Calculated properties

With DFT-r2SCAN, we obtain for Pt5ZnSi in P4/mmm, tetragonal (remark: doubtful) a density of states N(E) averaged over approximately EF ± 0.2 eV of 0.579 states/eV per atom.